Calculated properties

- monoclinic bismuth selenide [#12], O_Se, site 4i at 0.17 0 0.14: r2SCAN+rVV10 with HSE06 band edges (+2/0) transition level above the valence band 0.40 eV, (+2/0) transition level below the conduction band 0.44 eV
- hexagonal Ta5N6 [#193], single copper impurity atom: r2SCAN (remark: it replaces Ta) ΔH_sol at saturation -0.10 eV, solute-induced volume change -0.8 Å³ per solute atom
- (110)-oriented cubic WMo3 surface [#225], outermost layer WMo3, subsurface WMo3: r2SCAN work function Φ 4.63 eV
- monoclinic Na3BP2 [#14], Be_B, in the growth that favours it most: r2SCAN with HSE06 band edges (remark: further charges may be stable) defect formation energy with E_F halfway between the VBM and CBM 0.64 eV
- triclinic Ge8Se7S [#2], F_Se, site 2i at 0.03 0.52 0.15, in the growth that favours it most: r2SCAN+rVV10 with HSE06 band edges defect formation energy with E_F halfway between the VBM and CBM 1.38 eV
- hexagonal Ca3Ge4 [#176], Al_Ge, site 6h at 0.37 0.06 0.25, in the growth that favours it most: r2SCAN with HSE06 band edges defect formation energy with E_F halfway between the VBM and CBM 0.64 eV
- (100)-oriented orthorhombic HoCrB4 surface [#55], outermost layer B (out of HoCrB2), subsurface B, HoCrB (out of HoCrB2) and B: r2SCAN (remark: 4f moments left out) magnetic moment within the atomic spheres of the uppermost Cr atoms 1.18 μB
- trigonal Ca2MgO3 [#164], Li_Mg: r2SCAN with HSE06 band edges (remark: further charges may be stable) PL band width W(300 K) for electron capture by the 0 state 0.64 eV